We ran rev-vdW-DF2//PBE0-D3(BJ) on the gas-phase reaction RuF3 → RuF2 + F (remark: not checked against measurements; spin-orbit coupling is treated only roughly) and found that its reaction enthalpy at 298 K is 380.2 kJ/mol.
When tetrakis(dimethylamido)hafnium adsorbed on a full inhibitor layer of butanethiol (bound by BuSH + OH* → C4H9S* + H2O; 2.7 per nm²) on amorphous TiO2 surface with an OH density of 4.1 nm⁻² (1.46 nm² cell) is calculated with transition-state theory on rev-vdW-DF2//r2SCAN+rVV10 (remark: not checked against measurements; one patch of a glass that a learned potential made; with estimated vibrations), the Arrhenius desorption activation energy of the intact molecule at 250 °C is 1.51 eV, the log10 of the molecular desorption rate constant in s⁻¹ at 150 °C is 4.9, the log10 of the molecular desorption rate constant in s⁻¹ at 250 °C is 8.4 and the log10 of the molecular desorption rate constant in s⁻¹ at 350 °C is 10.7.
When a free-standing (110) film of 8 cation layers cut from tetragonal (P42/nmc) HfO2 (indexed on a 3.6 × 3.6 × 5.2 Å cell, bare) is calculated with r2SCAN+rVV10 (remark: not checked against measurements), the E_rel of the parent crystal (reference: bulk monoclinic P21/c) is 127.8 meV per cation.
When Si(GeH3)3–GeH3 + H2O (aqueous Si–Ge cleavage, SiGe cluster model) (3 further explicit waters, in pure water, direct path with no adduct) is calculated with PBE0-D3(BJ)/SMD//B3LYP-D4 (remark: this method missed its lab check; no saddle was found, so a constrained structure stands in for it), the relative free energy of the first TS at 25 °C (Si–O formation, Si–Ge rupture and H transfer, separated reactants taken as zero) is 144.9 kJ/mol.
We ran DD-RSH-CAM on interstitial Pt in β-Ga2O3 [C2/m] (remark: a lower state may be missing; spin-orbit coupling matters here, and is left out; less sure for a partly filled d or f shell; the host's gap may be too wide; this method missed its lab check) and found that its (4+/2+) charge transition level above the VBM is 2.71 eV, its (4+/2+) charge transition level below the CBM is 3.04 eV, its (2+/0) charge transition level above the VBM is 3.64 eV and its (2+/0) charge transition level below the CBM is 2.11 eV.
We ran ωB97M-V//PBE0-D3(BJ) on the gas-phase reaction Zr(NMe2)3(dmae) → Zr(NMe2)3 + dmae (dmae: 2-dimethylaminoethoxo) (remark: not checked against measurements) and found that its bond-breaking enthalpy at 298 K is 521.1 kJ/mol, its free energy change ΔG for the reaction at 298 K, 1 bar is 456 kJ/mol, its free energy change ΔG for the reaction at 500 K, 1 bar is 411 kJ/mol and its free energy change ΔG for the reaction at 700 K, 1 bar is 367 kJ/mol.
We ran HSE06-D3(BJ)//r2SCAN+rVV10 with a CCSD(T) cluster correction on the etch step (*O)2SiCl2 + HF(g) → (*O)SiCl2F + *OH (HF breaking the Si-O back bond; once the site has reacted with 1 HCl) on amorphous SiO2 with 4.1 OH per nm² (at the Si that starts bonded to O at 1.60, O at 1.61, Cl at 2.02 and Cl at 2.04 Å, whose 1.61 Å bond breaks, 1.45 nm² cell) (remark: not checked against measurements; one patch of a glass that a learned potential made; one site of one small amorphous model; the surface is metastable, as it has a lower form) and found that its reactant adsorption energy (negative if bound) is -0.62 eV and its energy change on forming the product from the separated reactants is -0.60 eV.
When H loss from cyclo[CH2CH2CH2CH2CH2]* to the surface, giving cyclo[CH2CH2CH2CH2CH]* + H*, on Ru(0001) is calculated with rev-vdW-DF2 (remark: this method missed its lab check), the activation energy (Ea) relative to the adsorbed reactant state is 0.63 eV and the transition-state level on the energy profile, with the gas-phase reactant as zero is 0.01 eV.
We ran ωB97M-V//r2SCAN+rVV10 with a CCSD(T) cluster correction on the etch step (*Ge)2Ge(OH)2 + H2O(g) + H2O(g) → (*Ge)Ge(OH)3 + *GeH + H2O(g) (H2O breaking the Ge-Ge back bond, with a second H2O as the proton's relay; once the site has reacted with 1 H2O) on Si0.5Ge0.5(100)-(2×1), with one H on each dimer atom (1.22 nm² cell) (remark: r2SCAN+rVV10 missed its lab check on barriers; a lower path may exist; one random arrangement of the alloy) and found that its activation energy Ea, referenced to the adsorbed state is 2.55 eV, its transition-state energy vs. reactants at infinite separation is 1.54 eV and its reverse barrier from the adsorbed products is 1.70 eV.
When an ordered monolayer of the carboxylic acid C5H10O2 (R-COOH → RCOO* + ½ H2, R = butyl) on adsorbate-free Ta(110) surface is calculated with rev-vdW-DF2 (remark: this kind of calculation missed its lab check; at one density or more, a carboxylate has bent over, and binds through its carbon too), the surface density that minimises the energy per adsorbed molecule (3.72, 4.35 and 5.21 compared) is 4.35 molecules/nm².
We ran r2SCAN molecular dynamics on the recoil ejection of SiCl from the surface of Si(100)-(2×1), with one H on each dimer atom, then modified (H replaced by Cl: 0.8 per nm²) (kick along the outward normal to the group SiCl as a whole, which has 3 Si-Si bonds to the surface and whose Si lies 1.94 Å below the highest atom, 1.18 nm² cell at 0 K, one trajectory after a recoil of 9.692 eV) and found that its surface-normal KE of SiCl at 116.77 fs is 0.87 eV and its surface-normal KE of SiCl at 149.77 fs is 0.60 eV.
We ran transition-state theory on HSE06-D3(BJ)//r2SCAN+rVV10 on the reaction [C2H3O2]* + Hf(NEtMe)4 → NEtMe* + [C2H3O2]Hf(NEtMe)3 (Hf(NEtMe)4 = tetrakis(ethylmethylamido)hafnium) at a full inhibitor layer of acetic acid (bound by AcOH + NH2* → C2H3O2* + NH3; 4.3 per nm²) on a-Si3N4 with 4.3 NH2/nm² and 4.3 NH/nm² (1.16 nm² cell, gas at 10 Pa) (remark: not checked against measurements; crowded by its periodic images; from a constrained structure, not a true saddle; its edge-sharing tetrahedra may be unusually reactive; one patch of a glass that a learned potential made; the slab has a lower form; with estimated vibrations) and found that its log10 of the first-order rate constant for reaction of the adsorbed species, in s⁻¹, at 250 °C is -18.9.
We ran LAK on r2SCAN geometries on an In atom (bonded to 5 O and 1 H; to 5 O without the defect; 2.03 Å from the defect) at an O vacancy holding one H (charge +1; as H on metal; the missing O was bonded to 3 In; nearest metals In at 2.0 Å, In at 2.1 Å, In at 2.3 Å, Zn at 3.1 Å and In at 3.1 Å) in InGaZnO4 in the amorphous state (remark: such values missed their lab check, which had only other elements; a learned potential made the glass) and found that its quadrupole coupling constant C_Q of ¹¹⁵In is -192 MHz.
When an O atom (bonded to 3 Ga; 2.83 Å from the defect) at an O vacancy holding one H (charge -1; as H on metal; the missing O was bonded to 1 Ga and 3 Zn; nearest metals Ga at 1.7 Å, Zn at 2.0 Å, Zn at 2.7 Å, Zn at 3.1 Å and Zn at 3.2 Å) in In-Ga-Zn oxide (amorphous, 1:3:6 metal atomic ratio) is calculated with HSE06 on r2SCAN geometries (remark: such values missed their lab check; a learned potential made the glass; it may ionize in a larger cell; metals trap two of the electrons, and in HSE06 such forms are almost never as stable as charge +1), the electric quadrupole coupling constant C_Q of the O-17 nucleus is 5.57 MHz.
When a single Ni adatom on free-standing pristine monolayer 1H-MoS2 under 4% biaxial tensile strain is calculated with rev-vdW-DF2 on r2SCAN+rVV10 geometries (remark: not checked against measurements), the permeation barrier across the sheet, referenced to the landing site is 2.04 eV.
We ran B2GP-PLYP-D3(BJ)//ωB97X-D3(BJ) on gaseous GaH2(NHtBu) (name: (tert-butylamido)dihydridogallium) (remark: not checked against measurements) and found that its adiabatic ionisation energy is 8.14 eV.
We ran PBEsol ΔSCF on r2SCAN+rVV10 geometries on an O atom (in HO2; bonded to O, and to 2 Zr of the surface; accepting an H bond from O) of reacted H2O2 (split into HO2 (on Zr) and H (on O)) on hydroxylated monoclinic ZrO2(-111), with 4.5 bridging OH per nm² (coverage 0.75 per nm²) (remark: not checked against measurements; other products may be lower; less sure, as electrons probably drifted into a level that the hole pulls down) and found that its ΔEB(O 1s) relative to gas-phase H2O2 (O bonded to H and O) is -3.98 eV.
When wurtzite Al0.67Sc0.33N with 4.17% Ca and 4.17% Ti on the cation sublattice (stress-free, one quasi-random Al28Sc16Ti2Ca2N48 cell) is calculated with HSE06 (remark: not checked against measurements), the unit-cell parameter a is 3.303 Å and the c-axis lattice parameter is 5.008 Å.
When the gas-phase dissociative electron attachment e⁻ + Ni(CO)2(NCMe) → Ni(CO)(NCMe)⁻ + CO (NCMe: acetonitrile) is calculated with r2SCAN-D4//ωB97X-D3(BJ) (remark: not checked against measurements; the double hybrid and the other functionals disagree), the Eth (thermochemical, 0 K) is 1.08 eV.
When Pd5Pb3 [C2/c, no. 15] (r2SCAN structure, axes c < b < a) is calculated with r2SCAN with spin–orbit coupling, the vF (Fermi-surface average) is 3.68 ×10⁵ m/s.
When Ga migration by the vacancy mechanism in bixbyite In2O3 [Ia-3] (path: the lowest for long-range travel, on In's site, paired with a vacancy of In, charge -3) is calculated with r²SCAN (remark: a rival form or path lies close; not checked against measurements), the migration energy Em at ΔV/V0 = -1.5% (hydrostatic) is 1.896 eV, the migration energy Em at ΔV/V0 = +1.5% (hydrostatic) is 1.902 eV, the Em at -2% biaxial (001) in-plane strain, most favourable orientation is 1.694 eV, the Em at +2% biaxial (001) in-plane strain, most favourable orientation is 1.690 eV, the Em under [110] uniaxial stress at -1% strain (most favourable orientation) is 1.841 eV and the Em under [110] uniaxial stress at +1% strain (most favourable orientation) is 1.835 eV.
We ran r2SCAN+rVV10 on bis(ethylbenzene)molybdenum adsorbed on a full inhibitor layer of butylphosphonic acid (bound by BuPO3H2 → PC4H10O3* + ½ H2; 5.9 per nm²), less one molecule per cell, on Mo(110) (clean surface) (1.54 nm² cell) (remark: not checked against measurements; the reference layer relaxed to a lower form) and found that its molecular adsorption energy (negative if bound) is -0.56 eV.
When the extrinsic SF on (0001) in zinc oxide (ZnO) [P6_3mc, no. 186] is calculated with LDA on r2SCAN geometries (remark: not checked against measurements), the fault energy per unit area is 77.4 mJ/m².
We ran LC-ωPBE-D3(BJ)/SMD//B3LYP-D4 on the aqueous cleavage of the Si-N bond of Si(NHSiH3)3-NH2 (a cluster model of silicon nitride) by water (helped by acetic acid) (3 further explicit waters, etchant at 1 mol/L, an alternative to the lowest path found, associative path) (remark: this method missed its lab check; ωB97M-V's Si-N barriers are far below those from measured etch rates) and found that its Gibbs free energy of activation ΔG‡ at 25 °C for the greatest climb from the reactants or any previously reached minimum is 40.6 kJ/mol.
We ran HISS on a vacant boron site (Va_B) in cubic boron arsenide (net spin 1 μB at charge -2 and 0 μB at charge -3) (remark: this method missed its lab check) and found that its (2-/3-) charge transition level above the VBM is 1.76 eV and its (2-/3-) charge transition level below the CBM is 0.39 eV.
When the gas-phase dissociative electron attachment e⁻ + TeMe(SH) → Te(SH)⁻ + CH3 is calculated with B2GP-PLYP-D3(BJ)//ωB97X-D3(BJ) (remark: not checked against measurements), the Eth (thermochemical, 0 K) is 0.16 eV.
We ran r2SCAN+rVV10 on rescaled rev-vdW-DF2 geometries on Si-terminated IrSi(011) with one Si atom in the surface plane replaced by Ta (axes b < a < c) (remark: the same calculation in rev-vdW-DF2 missed its lab check on pure metals) and found that its substitution energy E_sub (Ta on the Si site, elemental solid reference states) is 1.42 eV.
When a vacant N site near the interface of Si3N4 on both polar faces of GaN (4.0 Å into the amorphous Si3N4 from interface 2, the N face, (000-1), of GaN against Si3N4, at a site bonded to 3 Si) is calculated with r²SCAN (remark: one site in one model; the same calculation in HSE06 missed its lab check), the U_eff (q = +1) is 2.33 eV.
When an O atom (neighbours Zn at 1.90 Å (which has 4 O), Ga at 1.98 Å (5 O), In at 2.16 Å (5 O), In at 2.26 Å (5 O); 2.76 Å from the defect) at an O vacancy holding one H (charge -1; as H on metal; the missing O was bonded to 2 In and 1 Ga; nearest metals Ga at 1.6 Å, In at 1.9 Å, In at 2.3 Å, In at 3.2 Å and Zn at 3.3 Å) in In-Ga-Zn oxide (amorphous, 1:2:1 metal atomic ratio) is calculated with r2SCAN ΔSCF (remark: not checked against measurements; a learned potential made the glass; metals trap two of the electrons, and in HSE06 such forms are almost never as stable as charge +1; without the cell's charged background, about 0.2 eV higher per unit of positive charge), the ΔEB(O 1s) with respect to the pristine-film O average is -0.26 eV.
We ran r²SCAN on aluminum replacing silicon (Al_Si) in disilicon dinitride oxide (Si2N2O) [Cmc2_1, no. 36] (net spin 1 μB at charge 0 and 0 μB at charge -1) (remark: from an extrapolated curve; such values missed their lab check) and found that its reorganisation energy λ for q = 0, starting at the q = -1 equilibrium geometry is 0.34 eV and its Huang-Rhys parameter for charge state 0, from the relaxed geometry of charge state -1 is 4.3.
We ran transition-state theory on HSE06-D3(BJ)//r2SCAN+rVV10 on the reaction Hhfac → hfac* + H* (by O-H scission; Hhfac = hexafluoroacetylacetone (enol)) on amorphous Al2O3 surface with an OH density of 7.2 nm⁻² (1.11 nm² cell, gas at 10 Pa) (remark: r2SCAN+rVV10 missed its lab check on sticking probabilities; no saddle was found; one patch of a glass that a learned potential made; the path is probably at a poor site; the product can fall back, so it assumes a further step that takes 1 s; the slab has a lower form; with estimated vibrations) and found that its log₁₀ of the net reaction rate per surface site (s⁻¹) at 150 °C, side reactions ignored is -6.7, its log₁₀ of the net reaction rate per surface site (s⁻¹) at 250 °C, side reactions ignored is -8.4, its log₁₀ of the net reaction rate per surface site (s⁻¹) at 350 °C, side reactions ignored is -9.5 and its log₁₀ of the net reaction rate per surface site (s⁻¹) at 450 °C, side reactions ignored is -10.3.
We ran r2SCAN+rVV10 on the reaction Si-O + H2O → Si-OH + H-O of one molecule with one Si-O bond in HfSiO4 in the amorphous state (at one 1.61 Å bond picked as typical, with the attacked Si bonded to 4 O, and the leaving O to 1 Si and 2 Hf at angles of 96° and 159° to the bond) (remark: this method missed its lab check on reaction energies; a learned potential made the glass; other bonds change too; the search is unsure in glasses with a metal; the attacked bond doesn't fully break) and found that its change in Gibbs free energy on reaction at 1 bar per gaseous species and 25 °C is 0.58 eV, its change in Gibbs free energy on reaction at 1 bar per gaseous species and 400 °C is 1.22 eV and its change in Gibbs free energy on reaction at 1 bar per gaseous species and 900 °C is 2.03 eV.